Calculated properties

GeSiN2 (P3m1), (10-10) surface
functional: r2SCAN+rVV10
E_surf: 0.79 J m⁻²

PdAs2 (C2/c, monoclinic)
functional: HSEsol
theoretical band gap: 0.83 eV

Bi3BaO4SeI(201) surface (C2/m, monoclinic)
functional: r²SCAN
E_surf: 0.33 J m⁻²

ZrNiSn (P63mc), temperature: 300
functional: Boltzmann equation in PET-MAD, on a structure that the potential relaxed and DFT didn't
average lattice thermal conductivity at 300 K from the Boltzmann transport equation with a machine-learned potential: 8.30 W/(m K)
lattice thermal conductivity along the most conductive direction at 300 K from the Boltzmann transport equation with a machine-learned potential: 9.10 W/(m K)
κL along the lowest-κ direction at 300 K (MLIP, BTE): 7.91 W/(m K)
lattice thermal conductivity anisotropy ratio κ_max/κ_min at 300 K (BTE, machine-learned potential): 1.15
average isotopically pure lattice thermal conductivity at 300 K (BTE, machine-learning potential): 8.69 W/(m K)
MLIP-BTE average phonon linewidth normalized by frequency at 300 K: 0.73 %
lab value: ZrNiSn (half-Heusler, MgAgAs type, F-43m): thermal conductivity = 9 W/(m K) (298 K)